Formula  Symmetry  Method  Calculated minimum direct band gap [eV]
Hf1 O6 Sn2 Zr1  R3m  PBE0  4.376